Simulation summary

MnAs<sub>2</sub>O<sub>6</sub> [#162], (10-12)-oriented surface by r2SCAN meta-GGA => ionization potential (IP) 5.71 eV
ZnCN<sub>2</sub> [#122] by r2SCAN meta-GGA => r2SCAN Boltzmann-transport lattice thermal conductivity κ<sub>l</sub> along the best-conducting direction at 300 K 6.47 W/mK
NaAsTe<sub>2</sub> [#5], (10-1)-oriented surface by r2SCAN+rVV10 => γ<sub>surf</sub> 0.30 J/m^2
Ho<sub>3</sub>ScO<sub>6</sub> [#148] by r2SCAN meta-GGA => a-axis lattice thermal conductivity at 300 K (r2SCAN, phonon BTE) 12.94 W/mK, b-axis κ<sub>l</sub> at T = 300 K obtained by solving the BTE with the r²SCAN functional 12.94 W/mK, phonon thermal conductivity along the c axis at 300 K from r2SCAN Boltzmann transport calculations 11.35 W/mK, MFP below which phonons contribute 50% of κ<sub>lat</sub> at 300 K (r²SCAN, BTE) 135.0 nm, directionally averaged lattice thermal conductivity κ<sub>l</sub> at 300 K for a monoisotopic composition (Peierls–Boltzmann equation, r2SCAN) 12.41 W/mK, r2SCAN BTE 4ph share of heat-carrying phonon scattering at T = 300 K 2.0 %
Sc<sub>2</sub>RuIn [#123] by r2SCAN meta-GGA => spin polarization of the current (negative for minority spin) 0.00 %, ħω_p (minimum over directions) 3.71 eV, max. eigenvalue of the ω<sub>p</sub> tensor 5.35 eV, ρλ product 18.2 10⁻¹⁶ Ω m², (ρλ)_min (best transport axis) 12.4 10⁻¹⁶ Ω m², resistivity–mean free path product along the least favorable axis 23.6 10⁻¹⁶ Ω m²
Ta<sub>2</sub>BC [#166], spin-orbit: if heavy by the Boltzmann equation for a metal (on r2SCAN's electron-phonon coupling, with PBEsol's spin-orbit correction) => phonon-limited electrical resistivity at 300 K 21.44 μΩ cm, ρ<sub>ph</sub>(300 K) along the best-conducting direction (r2SCAN, SOC-corrected where applicable) 21.32 μΩ cm, maximum-to-minimum directional resistivity ratio from r2SCAN with any spin-orbit coupling correction 1.02, r2SCAN electron mean free path at 300 K, including any spin-orbit correction 5.2 nm, r2SCAN Drude scattering time τ of electrons at 300 K, including any SOC correction 6.6 fs, line resistivity at 8 nm linewidth and 300 K (square cross-section, r2SCAN with any spin-orbit coupling correction) 34.9 μΩ cm
KTlO<sub>2</sub> [#166], gap: own, wavelength: 2000, height: 400 by r2SCAN+rVV10, with independent particles => largest principal refractive index at 2000 nm 2.27
Sc2SnSb [R-3m] by r2SCAN meta-GGA => width of the spectral range with hyperbolic behavior 0.01 eV, chroma √(a*² + b*²) 4, L* value 72.8, CIELAB a* -4, b* 0.0, lowest principal plasma energy 2.36 eV
BaCu<sub>3</sub>Ge<sub>2</sub> [#191] by r2SCAN meta-GGA => density ρ 7.07 g/cc, E<sub>compound</sub> − E<sub>competing</sub> phases 241 meV per atom, energy of cohesion 3.65 eV atom⁻¹, electronic density of states at the Fermi level N(E<sub>F</sub>) 0.47 per eV per atom
Th<sub>3</sub>N<sub>4</sub> [#166] by r2SCAN+rVV10 => G-modulus 55 GPa, modulus of elasticity 147 GPa
NaSb<sub>2</sub>Te<sub>4</sub> [#166], (0001)-oriented surface by r2SCAN+rVV10 => E<sub>vac</sub> − E<sub>F</sub> 5.20 eV
Sc<sub>5</sub>O [#15] by r2SCAN, with independent particles => film k at 193 nm 1.66, film RI at 193 nm 1.16, thickness needed to block 193 nm light to OD 3 67 nm
HgSnGeAsP [#6], (011)-oriented surface by r2SCAN meta-GGA => γ<sub>surf</sub> 0.57 J/m^2
K<sub>4</sub>OsO<sub>6</sub> [#167] by r2SCAN meta-GGA => G-modulus 20 GPa, modulus of elasticity 50 GPa
Ag<sub>2</sub>CdSiTeSe<sub>3</sub> [#8] by r2SCAN meta-GGA => cell volume per atom 27.1 Å^3/atom
SrMg<sub>9</sub>Al<sub>3</sub> [#12] by DFT (PBEsol) => formation energy -0.06 eV atom⁻¹